Calculations on CsAsTe2 [C2/c] with r2SCAN+rVV10 yield a formation energy of -0.50 eV/atom.
Calculations on RuCu<sub>48</sub>Sn<sub>15</sub> [No. 42] with r²SCAN yield a formation energy of 0.05 eV/atom.